Ga on As's site next to a vacancy of As in zinc-blende GaAs (F-43m) (charge -1) was studied in DFT-r2SCAN, where its net Bader charge of one arsenic atom located 5.2 Å from the centre of the defect equals -0.66 e, its mean QTAIM charge q(As) of 2 atoms 5.3 Å from the centre of the defect equals -0.67 e and its net Bader charge of one arsenic atom located 5.9 Å from the centre of the defect equals -0.66 e.